Computed values

Formula & System & Theory & Remark & Result \\
\hline
elementary step HCOOH* ⟶ HCOO* + H* on a Ru(0001) surface precovered with 1,5-cyclooctadiene at 1.3 nm⁻² & 1.59 nm² cell, cod: 1,5-cyclooctadiene & optB88-vdW//rev-vdW-DF2 & the same calculation in rev-vdW-DF2 missed its lab check on clean surfaces' barriers & activation energy (Ea) relative to the adsorbed reactant state 0.22 eV; reverse barrier referenced to the products adsorbed separately 1.35 eV \\
the reaction Ni(iPr-amd)2* → Ni(CH3CH(CH3)NC(CH3)NC(CH3)CH3)(iPr-amd)* + H* on Al/Ni-terminated NiAl(110) precovered with 4.9 C2H5 per nm² & 1.64 nm² cell, iPr-amd: N,N'-diisopropylacetamidinate & r2SCAN+rVV10//rev-vdW-DF2 & the same calculation in rev-vdW-DF2 missed its lab check on clean surfaces' barriers; the barrier may be too high, as the path starts above the reactants' lowest state & activation energy (Ea) relative to the adsorbed reactant state 1.62 eV; TS energy vs. gas-phase reactant 0.62 eV \\
hydrogen loss from adsorbed cyclo[CH2CHCHCH2CHCHCHCH] forming cyclo[CCH2CHCHCHCHCH2CH]* and H* on Al/Cu-terminated θ-CuAl2(101) & - & optB88-vdW//rev-vdW-DF2 & the same calculation in rev-vdW-DF2 missed its lab check; the surface itself rearranges & activation energy (Ea) relative to the adsorbed reactant state 1.17 eV \\
CH3CCHCCH2* → CH2CCHCCH2* + H* on Al/Cu-terminated η2-CuAl(001) (axes b < c < a) & - & RPBE//rev-vdW-DF2 & - & activation energy (Ea) relative to the adsorbed reactant state 1.47 eV \\
CCH2CHCC* → CCHCHCC* + H* on Ir(100) & - & RPBE//rev-vdW-DF2 & - & activation energy (Ea) relative to the adsorbed reactant state 0.94 eV \\
the reaction cyclo[CH2CH2CH2CHCH]* → cyclo[CH2CH2CHCHCH]* + H* on Si/Ti-terminated C54-TiSi2(131) (axes a < b < c) & - & r2SCAN+rVV10//rev-vdW-DF2 & the same calculation in rev-vdW-DF2 missed its lab check & activation energy (Ea) relative to the adsorbed reactant state 0.67 eV; TS energy vs. gas-phase reactant -0.73 eV \\
the reaction Mo(N(CH3)2)4* → Mo(N(CH3)2)3* + N(CH3)2* on Mo(321) precovered with 5.4 Si per nm² & 1.67 nm² cell & RPBE//rev-vdW-DF2 & the barrier may be too high, as the path starts above the reactants' lowest state; only an estimate, as no saddle converged; the reactant is unbound in this method, so this means little & activation energy (Ea) relative to the adsorbed reactant state 0.93 eV \\
the reaction SiCl2OCH(CH3)2* → CH3CH(CH3)O* + SiCl2* on Si/Ti-terminated Ti5Si3(0001) & - & r2SCAN+rVV10//rev-vdW-DF2 & the same calculation in rev-vdW-DF2 missed its lab check; run without spin, with rev-vdW-DF2's change with spin added; the program warned about an electronic state; the barrier may be too low, as DFT didn't follow the whole path & activation energy (Ea) relative to the adsorbed reactant state 1.13 eV \\
elementary step MoO2Br2* → MoOBr2* + O* on the Si termination of tetragonal MoSi2(112) at 8.1 nm⁻² Cl precoverage & A = 1.24 nm² & r2SCAN+rVV10//rev-vdW-DF2 & the same calculation in rev-vdW-DF2 missed its lab check on clean surfaces' barriers; the surface itself rearranges; an adsorbed state may be short-lived; the layer has a lower arrangement that the search missed; the layer rearranges into a higher form than its reference, and a lower one may exist; may include a further rebuilding of the surface; the top lies below the separated reactants or products & activation energy (Ea) relative to the adsorbed reactant state -0.03 eV \\
Al(CH3)Cl2* → Al(CH3)Cl* + Cl* on Rh(100) & - & optB88-vdW//rev-vdW-DF2 & the same calculation in rev-vdW-DF2 missed its lab check & activation energy (Ea) relative to the adsorbed reactant state 0.11 eV; TS energy vs. gas-phase reactant -2.22 eV \\
elementary step SiH2I2* → SiHI2* + H* on the Si termination of tetragonal WSi2(112) at 5.6 nm⁻² I precoverage & A = 1.24 nm² & RPBE//rev-vdW-DF2 & the surface itself rearranges; the layer has a lower arrangement that the search missed; the barrier may be too high, as the path starts above the reactants' lowest state; the layer rearranges into a higher form than its reference, and a lower one may exist; may include a further rebuilding of the surface; a lower path, on which other bonds change too, may exist; the reactant is unbound in this method, so this means little & activation energy (Ea) relative to the adsorbed reactant state 3.52 eV \\
reaction Pt(CH3)3(Cp)* → Pt(CH3)2(Cp)* + CH3* on Si-terminated PtSi(011) (axes b < a < c) precovered with 2.5 H per nm² & A = 1.58 nm² & optB88-vdW//rev-vdW-DF2 & the same calculation in rev-vdW-DF2 missed its lab check on clean surfaces' barriers; only an estimate, as no saddle converged & activation energy (Ea) relative to the adsorbed reactant state 0.44 eV \\